DFT results

Crystal  Space group  Method  Remark  Result  lab value
In2 Pd1 Yb1  #63  DFT (r2SCAN)  -  density ρ 9.48 g cm⁻³; formation energy with respect to competing phases -38 meV per atom; cohesive energy E<sub>c</sub> 3.46 eV atom⁻¹; total density of states (TDOS) at E<sub>F</sub> 0.72 per eV per atom  -
vacancy-ordered double perovskite Cs<sub>2</sub>PdBr<sub>6</sub>  -  r2SCAN+rVV10  -  density ρ 4.80 g cm⁻³; formation energy with respect to competing phases -57 meV per atom; cohesive energy E<sub>c</sub> 2.85 eV atom⁻¹  -
Ir2 Sn3 Te3  #148  DFT (PBE)  -  ΔE<sub>f</sub> -0.4 eV atom⁻¹  -
ordered Hg<sub>0.5</sub>Zn<sub>0.5</sub>Te  #26  DFT (PBE)  -  net magnetization 0.0 μ_B/atom  -
As4 Ba1 Fe4 Na1  #65  DFT (r2SCAN)  -  average volume per atom 21 Å3/atom  -
BaNi2V2O8  R-3  r2SCAN+U  -  ΔE<sub>f</sub> -2.3 eV atom⁻¹  -
Au2 Rb1  #227  DFT (PBE)  -  density ρ 10.68 g cm⁻³; formation energy with respect to competing phases 95 meV per atom; cohesive energy E<sub>c</sub> 2.49 eV atom⁻¹; total density of states (TDOS) at E<sub>F</sub> 0.32 per eV per atom  -
Lu4Ir7Ge4Si2  I4/mmm  DFT (PBE)  -  net magnetization 0.0 μ_B/atom  -
I2 Nb1 Te2 Zr1  #44  r2SCAN+rVV10  -  largest site-resolved magnetic moment 0.69 Bohr magnetons; saturation magnetization 0.00 T; ferromagnetic stabilization energy relative to the lowest competing magnetic order -71 meV per magnetic atom  -
Ge11 Mg2 O30 Pb6  #143  r2SCAN+rVV10  -  ΔE<sub>f</sub> -1.9 eV atom⁻¹  -
Ba1 Bi2 K2 Mg1  #26  hybrid DFT (HSE06)  -  calculated energy band gap 0.6 eV  -
ScBeSi  P63/mmc  DFT (PBE)  -  average volume per atom 15 Å3/atom  -
ordered Hf<sub>0.5</sub>Zr<sub>0.5</sub>O<sub>2</sub>  #119  DFT (r2SCAN)  -  average volume per atom 14 Å3/atom  -
Ag2Ba2CoO2Se2  I4/mmm  DFT (r2SCAN)  -  density ρ 6.80 g cm⁻³; formation energy with respect to competing phases 60 meV per atom; cohesive energy E<sub>c</sub> 4.30 eV atom⁻¹  -
F8 Sn1 Ti1  #5  hybrid DFT (HSE06)  -  calculated energy band gap 6.4 eV  -
F4 Mn1 Na1  #12  r2SCAN+rVV10  the magnetic order is undecided  largest site-resolved magnetic moment 3.20 Bohr magnetons; saturation magnetization 0.61 T; ferromagnetic stabilization energy relative to the lowest competing magnetic order -0.1 meV per magnetic atom  F4 Mn1 Na1 (P21/c): ordered moment 3.52 μB (for Mn, neutron diffraction)